Within hybrid DFT (HSE06), ordered Cd₀.₆Hg₀.₄Se₀.₂Te₀.₈(100) surface [Imm2] (film thickness 9.1 Å) is found to have a calculated smallest direct gap of 1.654 eV.
Within hybrid DFT (HSE06), UAgLiF₈ [I4̄m2] is found to have an energy of formation of -2.9 eV per atom.
Neutral Al_Ge in AlPd₇Ge₂ [I4/mmm] (30-site supercell) was studied in DFT (r2SCAN), where its density of states within about 0.4 eV of the Fermi level equals 0.273 states/eV per atom.
The (100) surface of Zr6PdIn [I4/mmm] (11.0 Å film) was studied in hybrid DFT (HSE06), where its calculated band gap equals 0.0 eV.